At the HISS level, Ag8InTe6 (No. 1) (middle pair) (remark: doubtful: it includes the strain energy of another functional's geometry) shows a pair interaction energy E_int (negative values indicate attraction) of -1.000 eV. According to r2SCAN+SOC, AlCu4Ti3 (No. 25) has a mean density of states in a window of roughly ±0.4 eV centred on EF of 0.627 states/eV per atom. At the PBEsol level, CdHgZn6Se8 (Cm) shows a formation energy of -0.6 eV/atom. At the PET-MAD-S 1.6 (machine-learned potential) level, a Sn_Sb center (site 2 of 2) in GaIn3P2Sb2 (No. 1) (1/8 substitution) shows an energy of substitution of 0.7 eV. According to PET-OMat-S (machine-learned potential), the (100) surface of N4TiZr3 (No. 139) (slab thickness = 4.5 Å) has a surface formation energy of 1.2 J/m2. According to optB88-vdW, a neutral Y interstitial in Ba3YNb2O9 (P-3m1) (30-atom cell) has a mean density of states in a window of roughly ±0.4 eV centred on EF of 0.291 states/eV per atom. According to HSE06, a neutral Mn vacancy in Sc2MnNi2 (C2/m) (30-atom cell) has a mean density of states in a window of roughly ±0.4 eV centred on EF of 0.521 states/eV per atom, a DOS spin polarization near EF of -0.96 %, a net μ_spin per cell of 4.685 Bohr magnetons and a largest on-site spin moment of 4.186 Bohr magnetons. According to LDA, half-Heusler AsIrTi (No. 216) has a volume of 17 Å^3/atom.